* Bi2NiSe (R-3m): PBEsol, from the Fermi surface mean plasma frequency 3.35 eV